r2SCAN+rVV10 run on ottemannite Sn2S3 finished: net magnetic moment = 0.00 μB per atom